Simulation summary

Within r2SCAN+rVV10, SnS2O6F2 in P21/c is found to have a m_dh* of 2.4 mₑ, a N_V (300 K) of 9.5e+19 cm⁻³ and an energy offset between the first and second valence bands of 0.00 eV.
Nb2RhAu in P4/mmm was studied in DFT (r2SCAN), where its mean Bader charge on niobium atoms equals 0.99 e, its mean Bader charge on rhodium atoms equals -0.80 e and its mean Bader charge on gold atoms equals -1.18 e.
Gd6C3Cl5 in C2/m was studied in DFT (r2SCAN), where its average atomic basin volume of gadolinium from Bader analysis equals 16.9 Å3, its average atomic basin volume of carbon from Bader analysis equals 19.8 Å3 and its average atomic basin volume of chlorine from Bader analysis equals 29.5 Å3.
TiMo3B4 in Amm2 was studied in DFT (r2SCAN), where its Drude plasma energy ħΩ_p equals 5.00 eV, its Fermi velocity v_F (rms) equals 4.59 ×10⁵ m/s, its ρλ equals 9.85 ×10⁻¹⁶ Ω m², its smallest intraband plasma frequency equals 4.93 eV, its maximum plasma frequency equals 5.05 eV and its ρλ product along the best axis equals 9.22 ×10⁻¹⁶ Ω m².